First-principles data

Q: What does HSE06 on r2SCAN geometries give for an O atom (bonded to 2 In and 2 Zn; 3.42 Å from the defect) at an O vacancy holding one H (charge -1; as H on metal; the missing O was bonded to 4 In; nearest metals In at 2.0 Å, In at 2.2 Å, In at 2.3 Å, In at 2.6 Å and Zn at 3.5 Å) in amorphous indium zinc oxide with an atomic In:Zn ratio of 2:1 (remark: such values missed their lab check; a learned potential made the glass; it may ionize in a larger cell; metals trap two of the electrons, and in HSE06 such forms are almost never as stable as charge +1)?
A: The electric quadrupole coupling constant C_Q of the O-17 nucleus is -2.19 MHz.

Q: What does HSE06 on r2SCAN geometries give for an O atom (bonded to 3 Ga; 3.82 Å from the defect) at an O vacancy holding one H (charge +1; as H on metal; the missing O was bonded to 2 Ga and 1 Zn; nearest metals Ga at 1.7 Å, Ga at 2.2 Å, Zn at 2.7 Å, Ga at 2.9 Å and Ga at 3.5 Å) in amorphous In-Ga-Zn-O (In:Ga:Zn = 1:4:1) (remark: such values missed their lab check; a learned potential made the glass)?
A: The electric quadrupole coupling constant C_Q of the O-17 nucleus is 5.95 MHz.

Q: What does HSE06 on r2SCAN geometries give for an O atom (bonded to 2 In and 1 Zn; to 3 In and 1 Zn without the defect; 3.10 Å from the defect) at an O vacancy with one H 2.0 Å away (charge -1; as H on metal; the missing O was bonded to 1 In, 1 Ga and 1 Zn; the metals nearest to the vacant site are Zn at 1.6 Å, Ga at 1.7 Å, In at 2.3 Å, Zn at 3.4 Å and In at 3.4 Å) in amorphous In-Ga-Zn oxide (In:Ga:Zn = 5:1:6) (remark: such values missed their lab check; a learned potential made the glass; it may ionize in a larger cell; metals trap two of the electrons, and in HSE06 such forms are almost never as stable as charge +1)?
A: The electric quadrupole coupling constant C_Q of the O-17 nucleus is 4.30 MHz.

Q: What does HSE06 on r2SCAN geometries give for an O atom (bonded to 1 In, 2 Ga and 1 Zn; 3.41 Å from the defect) at an O vacancy (charge 0; the missing O was bonded to 1 In and 2 Ga; nearest metals Ga at 1.6 Å, In at 1.9 Å, Ga at 2.4 Å, Zn at 2.8 Å and In at 3.6 Å) in amorphous In-Ga-Zn-O (In:Ga:Zn = 1:2:1) (remark: such values missed their lab check; a learned potential made the glass)?
A: The electric quadrupole coupling constant C_Q of the O-17 nucleus is -2.85 MHz.

Task: estimate the DFT (r2SCAN) result for an O atom (bonded to 3 In and 1 Ga; 3.09 Å from the defect) (the lower in coupling of 2 such) at an O vacancy holding one H (charge +1; as H on metal; the missing O was bonded to 2 In and 1 Ga; nearest metals Ga at 1.9 Å, In at 2.1 Å, In at 2.7 Å, In at 3.3 Å and In at 3.5 Å) in amorphous In-Ga oxide (In:Ga = 2:1) (remark: such values missed their lab check; a learned potential made the glass).
Answer: electric quadrupole coupling constant C_Q of the O-17 nucleus 2.27 MHz and electric-field-gradient (EFG) asymmetry η 0.42

Task: estimate the DFT (r2SCAN) result for an O atom (bonded to 1 In and 3 Zn; 2.53 Å from the defect) at an O vacancy (charge 0; the missing O was bonded to 2 In and 2 Zn; nearest metals Zn at 1.4 Å, In at 1.8 Å, Zn at 1.9 Å, In at 2.5 Å and In at 3.5 Å) in amorphous In-Ga-Zn-O (In:Ga:Zn = 2:1:3) (remark: such values missed their lab check; a learned potential made the glass).
Answer: electric quadrupole coupling constant C_Q of the O-17 nucleus -1.33 MHz and electric-field-gradient (EFG) asymmetry η 0.61

Q: What does HSE06 on r2SCAN geometries give for an O atom (bonded to 3 Ga; 3.01 Å from the defect) (the higher in coupling of 2 such) at an O vacancy holding one H (charge -1; as H on metal; the missing O was bonded to 3 Ga; nearest metals Ga at 1.7 Å, Ga at 1.7 Å, Ga at 2.0 Å, Ga at 3.3 Å and Ga at 3.3 Å) in amorphous form of Ga<sub>2</sub>O<sub>3</sub> (remark: such values missed their lab check; a learned potential made the glass; metals trap two of the electrons)?
A: The electric quadrupole coupling constant C_Q of the O-17 nucleus is 6.42 MHz.

Task: estimate the DFT (r2SCAN) result for an O atom (bonded to 3 In and 1 Ga; 3.68 Å from the defect) at an O vacancy holding one H (charge -1; as H on metal; the missing O was bonded to 3 In and 1 Zn; nearest metals Zn at 1.7 Å, In at 1.9 Å, In at 2.0 Å, In at 2.4 Å and Ga at 3.7 Å) in amorphous In-Ga-Zn-O (In:Ga:Zn = 2:1:1) (remark: such values missed their lab check; a learned potential made the glass; it may ionize in a larger cell; metals trap two of the electrons, and in HSE06 such forms are almost never as stable as charge +1).
Answer: electric quadrupole coupling constant C_Q of the O-17 nucleus -1.84 MHz and electric-field-gradient (EFG) asymmetry η 0.31

Task: estimate the LAK on r2SCAN geometries result for an O atom (neighbours Ga at 1.84 Å (which has 4 O), Zn at 1.94 Å (3 O), In at 2.19 Å (5 O), In at 2.50 Å (5 O); H at 2.25 Å; 2.25 Å from the defect) at an O vacancy holding one H (charge -1; as H on metal; the missing O was bonded to 2 In and 1 Zn; nearest metals In at 1.8 Å, In at 1.9 Å, Zn at 2.2 Å, Ga at 3.3 Å and Zn at 3.5 Å) in a-InGaZnO<sub>4</sub> (cooling rate 3 K/ps) (remark: such values missed their lab check; a learned potential made the glass; it may ionize in a larger cell; metals trap two of the electrons, and in HSE06 such forms are almost never as stable as charge +1).
Answer: electric quadrupole coupling constant C_Q of the O-17 nucleus 1.99 MHz and electric-field-gradient (EFG) asymmetry η 0.89

Task: estimate the HSE06 on r2SCAN geometries result for an O atom (bonded to 4 In; 3.19 Å from the defect) at an O vacancy holding one H (charge +1; as H on metal; the missing O was bonded to 4 In; nearest metals In at 2.0 Å, In at 2.1 Å, In at 2.2 Å, In at 2.9 Å and In at 3.5 Å) in amorphous form of In<sub>2</sub>O<sub>3</sub> (remark: such values missed their lab check; a learned potential made the glass).
Answer: electric quadrupole coupling constant C_Q of the O-17 nucleus 5.71 MHz

Q: What does LAK on r2SCAN geometries give for an O atom (neighbours Zn at 1.93 Å (which has 4 O), Zn at 1.98 Å (4 O), Zn at 2.00 Å (4 O), In at 2.35 Å (5 O); 3.05 Å from the defect) at an O vacancy holding one H (charge +1; as H on metal; the missing O was bonded to 3 In and 1 Zn; nearest metals Zn at 1.9 Å, In at 2.1 Å, In at 2.2 Å, In at 2.8 Å and Zn at 3.0 Å) in amorphous In-Ga-Zn-O (In:Ga:Zn = 5:1:3) (remark: such values missed their lab check; a learned potential made the glass)?
A: The electric quadrupole coupling constant C_Q of the O-17 nucleus is 5.09 MHz and the electric-field-gradient (EFG) asymmetry η is 0.48.

Task: estimate the HSE06 on r2SCAN geometries result for an O atom (bonded to 1 In, 1 Ga and 2 Zn; 3.71 Å from the defect) at interstitial H (charge +1; as a hydroxyl; nearest metals In at 2.6 Å, In at 2.7 Å, In at 2.8 Å, In at 2.9 Å and Ga at 3.1 Å) in amorphous In-Ga-Zn-O (In:Ga:Zn = 4:2:3) (remark: such values missed their lab check; a learned potential made the glass).
Answer: electric quadrupole coupling constant C_Q of the O-17 nucleus -2.48 MHz